DFT results

According to r2SCAN + a Boltzmann size-effect model, tetragonal HfCo2Si2 (I4/mmm, #139) (single-crystalline, (110) top surface, in-plane current with I ⟂ [1-10], specularity parameter p = 0 at all surfaces) (remark: not checked against measurements; its bulk resistivity comes from a calculation that missed its lab check) has a ρ(295 K) of a square wire, w = h = 5 nm of 20.9 micro-ohm cm, a ρ(295 K) of a square wire, w = h = 10 nm of 14.2 micro-ohm cm and a ρ(295 K) of a square wire, w = h = 20 nm of 10.7 micro-ohm cm.
At the r2SCAN + a Boltzmann size-effect model level, Cu2As (P4/nmm) ((100) top surface, current in that plane and perpendicular to [010], single crystal with fully diffuse surfaces) (remark: not checked against measurements; its bulk resistivity comes from a calculation that missed its lab check) shows a ρ(295 K) of a square wire, w = h = 5 nm of 49.5 micro-ohm cm, a ρ(295 K) of a square wire, w = h = 10 nm of 32.7 micro-ohm cm and a ρ(295 K) of a square wire, w = h = 20 nm of 24.6 micro-ohm cm.
At the RPBE + a Boltzmann size-effect model level, ZrP (Fm-3m) (averaged over orientations, single crystal with fully diffuse surfaces) (remark: not checked against measurements; its bulk resistivity comes from a calculation that missed its lab check) shows a ρ(295 K) of a square wire, w = h = 5 nm of 48.3 micro-ohm cm, a ρ(295 K) of a square wire, w = h = 10 nm of 38.3 micro-ohm cm, a ρ(295 K) of a square wire, w = h = 20 nm of 33.6 micro-ohm cm and a ρ(295 K) of a square wire, w = h = 50 nm of 31.0 micro-ohm cm.
According to r2SCAN + a Boltzmann size-effect model, hexagonal Al5W (P6322, #182) (single-crystalline, (0001) top surface, in-plane current with I ⟂ [11-20], specularity parameter p = 0 at all surfaces) (remark: not checked against measurements; its bulk resistivity comes from a calculation that missed its lab check) has a ρ(295 K) of a square wire, w = h = 5 nm of 58.4 micro-ohm cm, a ρ(295 K) of a square wire, w = h = 10 nm of 33.9 micro-ohm cm and a ρ(295 K) of a square wire, w = h = 20 nm of 21.5 micro-ohm cm.
According to RPBE + a Boltzmann size-effect model, L12 TaIr3 (no grain boundaries, completely diffuse surface scattering, orientation average) (remark: not checked against measurements; its bulk resistivity comes from a calculation that missed its lab check) has a ρ(295 K) of a square wire, w = h = 5 nm of 35.7 micro-ohm cm, a ρ(295 K) of a square wire, w = h = 10 nm of 22.5 micro-ohm cm, a ρ(295 K) of a square wire, w = h = 20 nm of 15.7 micro-ohm cm and a ρ(295 K) of a square wire, w = h = 50 nm of 11.5 micro-ohm cm.
At the r2SCAN + a Boltzmann size-effect model level, Heusler LuCu2In (single-crystalline, (110) top surface, I ∥ [1-10], specularity parameter p = 0 at all surfaces) (remark: not checked against measurements; its bulk resistivity comes from a calculation that missed its lab check) shows a ρ(295 K) of a square wire, w = h = 5 nm of 46.0 micro-ohm cm, a ρ(295 K) of a square wire, w = h = 10 nm of 29.2 micro-ohm cm and a ρ(295 K) of a square wire, w = h = 20 nm of 21.0 micro-ohm cm.
At the r2SCAN + a Boltzmann size-effect model level, D022-TiGa3 (I4/mmm) ((100) top surface, current in that plane and perpendicular to [010], single crystal with fully diffuse surfaces) (remark: not checked against measurements; its bulk resistivity comes from a calculation that missed its lab check) shows a ρ(295 K) of a square wire, w = h = 5 nm of 37.1 micro-ohm cm, a ρ(295 K) of a square wire, w = h = 10 nm of 25.2 micro-ohm cm and a ρ(295 K) of a square wire, w = h = 20 nm of 18.9 micro-ohm cm.
According to r2SCAN + a Boltzmann size-effect model, D022 Al3Nb (I4/mmm) (averaged over orientations, single crystal with fully diffuse surfaces, D022 structure) (remark: not checked against measurements; its bulk resistivity comes from a calculation that missed its lab check) has a ρ(295 K) of a square wire, w = h = 5 nm of 193 micro-ohm cm, a ρ(295 K) of a square wire, w = h = 10 nm of 112 micro-ohm cm, a ρ(295 K) of a square wire, w = h = 20 nm of 69.0 micro-ohm cm and a ρ(295 K) of a square wire, w = h = 50 nm of 41.7 micro-ohm cm.
At the RPBE + a Boltzmann size-effect model level, LuIr3B2 (P6/mmm) ((10-10) top surface, current along [0001], single crystal with fully diffuse surfaces) (remark: not checked against measurements; its bulk resistivity comes from a calculation that missed its lab check; the phonons aren't converged; the lattice has imaginary phonons at 295 K in one or more functionals) shows a ρ(295 K) of a square wire, w = h = 5 nm of 35.9 micro-ohm cm, a ρ(295 K) of a square wire, w = h = 10 nm of 32.2 micro-ohm cm and a ρ(295 K) of a square wire, w = h = 20 nm of 30.4 micro-ohm cm.
At the r2SCAN with spin–orbit coupling + a Boltzmann size-effect model level, NiZnSb (F-43m) (averaged over orientations, single crystal with fully diffuse surfaces) (remark: not checked against measurements; its bulk resistivity comes from a calculation that missed its lab check) shows a ρ(295 K) of a square wire, w = h = 5 nm of 27.7 micro-ohm cm, a ρ(295 K) of a square wire, w = h = 10 nm of 17.8 micro-ohm cm, a ρ(295 K) of a square wire, w = h = 20 nm of 12.7 micro-ohm cm and a ρ(295 K) of a square wire, w = h = 50 nm of 9.76 micro-ohm cm.
According to r2SCAN + a Boltzmann size-effect model, hexagonal CaZn5 (P6/mmm, #191) (single-crystalline, (0001) top surface, I ∥ [11-20], specularity parameter p = 0 at all surfaces) (remark: not checked against measurements; its bulk resistivity comes from a calculation that missed its lab check) has a ρ(295 K) of a square wire, w = h = 5 nm of 28.7 micro-ohm cm, a ρ(295 K) of a square wire, w = h = 10 nm of 22.0 micro-ohm cm and a ρ(295 K) of a square wire, w = h = 20 nm of 18.3 micro-ohm cm.
According to PBEsol + a Boltzmann size-effect model, hcp ruthenium metal (no grain boundaries, completely diffuse surface scattering, orientation average) (remark: not checked against measurements) has a ρ(295 K) of a square wire, w = h = 5 nm of 15.7 micro-ohm cm, a ρ(295 K) of a square wire, w = h = 10 nm of 10.8 micro-ohm cm, a ρ(295 K) of a square wire, w = h = 20 nm of 8.33 micro-ohm cm and a ρ(295 K) of a square wire, w = h = 50 nm of 6.88 micro-ohm cm.
At the RPBE + a Boltzmann size-effect model level, cubic LiCu2Si (Fm-3m, #225) (no grain boundaries, completely diffuse surface scattering, orientation average) (remark: not checked against measurements; its bulk resistivity comes from a calculation that missed its lab check) shows a ρ(295 K) of a square wire, w = h = 5 nm of 24.1 micro-ohm cm, a ρ(295 K) of a square wire, w = h = 10 nm of 15.1 micro-ohm cm, a ρ(295 K) of a square wire, w = h = 20 nm of 10.4 micro-ohm cm and a ρ(295 K) of a square wire, w = h = 50 nm of 7.62 micro-ohm cm.